DFT results

| Compound | Space group | Method | Average volume per atom [Å3/atom] |
|---|---|---|---|
| VTi3O8 | C222, #21 | CHGNet 0.3.0 (machine-learned potential) | 12 |
| RhPt8Al2 | C2/m | PET-OMAD-S (machine-learned potential) | 15 |
| YPtNi | P-62m | PBEsol | 17 |
| Ga3AlNi2Y2 | Cm, #8 | HSE06 | 17 |